First-principles data

## V2Re2C3 [C2/m]
AM05 results
average DOS within approximately ±0.2 eV of the Fermi level: 0.490 states/eV per atom

## Al5N3PAs [R3m], at 5 GPa
PBEsol results
remark: doubtful: the cell's symmetry or starting geometry may have kept it from a lower structure
average DOS within approximately ±0.2 eV of the Fermi level: 0.165 states/eV per atom

## MoPd5Si4 [P4/mmm]
MS-B86bl results
ΔH_f: -0.25 eV atom⁻¹

## LuCoPb [P63/mmc, #194]
PBEsol+DMFT results
calculated electronic band gap: 0.00 eV

## Nb3C4 [Immm, #71], constrained to the Nb3B4 lattice
WC results
calculated electronic band gap: 0.00 eV

## IrRuO3 [Pm-3m, #221]
rev-vdW-DF2 results
remark: doubtful
R at 589 nm: 89.03 %
optical constant n at 589 nm: 0.417
extinction coefficient at 589 nm: 3.635
optical constant n at 193 nm: 1.903
extinction coefficient at 193 nm: 1.792

## Ti2Cu3 [I4/mmm, #139]
WC results
magnetic moment: 0.14 μ_B/atom

## KTlBa2Br6 [R3, #146]
HSE06 results
calculated electronic band gap: 5.24 eV

## NbAu3Ni [C2/c, #15]
PET-OMat-S (machine-learned potential) results
min. optical phonon freq. at Γ (imag. as negative): -32.35 cm⁻¹

## Ni3Te4 [C2/m]
r2SCAN results
ΔH_f: -0.20 eV atom⁻¹

## NiPt3 [P4/nmm, #129]
PBEsol results
remark: doubtful: the differences between the cells may be largely numerical noise or rounding
spin-orbit-induced magnetic anisotropy energy (positive for an easy axis): 0.016 meV/atom
MAE density (easy axis if positive): 0.184 MJ/m³

## beta-lead(II) oxide
LDA results
electron band mass: 0.37 m_0

## La4InGaN2 [P-6m2]
BEEF-vdW results
ΔH_f: -0.80 eV atom⁻¹

## rock-salt NbC [Fm-3m], +2.25% shear strain between [110] and [001]
MACE-MPA-0 (machine-learned potential) results
elastic strain energy: 2.534 meV/atom
tangential stress: 3.158 GPa

## KBiSSe [R3m, #160], R3m ordering, 50% unlike pairs
r2SCANh results
calculated electronic band gap: 2.03 eV

## Pb2NaCuS2F2 [P-4m2, #115]
r2SCAN results
ΔH_f: -1.33 eV atom⁻¹